Calculated properties

With HISS, we obtain for the palladium tin telluride Pd6Sn2Te (P-62m, #189) a near-Fermi-level density of states (DOS, window half-width ≈ 0.4 eV) of 0.294 states/eV per atom.